Computed values

Q: What does r²SCAN give for substitutional Mn on Al sites at the RuAl(110)/O-terminated α-quartz SiO<sub>2</sub>(0001) coincidence interface (Al-site substitutional solute 0.7 Å off the interface plane, 1 solute per 1.26 nm², 10:6 surface-cell ratio, 0° in-plane rotation, SiO<sub>2</sub> under 1.1% and -1% strain) (remark: not checked against measurements; an idealized interface, with no sites tried inside the SiO2; the partner has distorted; the host has moments that may be an artifact; the interface was relaxed in a higher electronic state)?
A: The solute segregation energy, referenced to a substitutional site in bulk RuAl (negative values favour segregation) is 0.04 eV.

Task: estimate the r²SCAN result for manganese substituting for ruthenium at the Σ7 (321)[-111] symmetric tilt grain boundary in CsCl-type RuAl (Ru substitutional site, 2.9 Å off the boundary plane, 1 solute/1.00 nm²) (remark: not checked against measurements).
Answer: solute segregation energy, referenced to a substitutional site in bulk RuAl (negative values favour segregation) 0.00 eV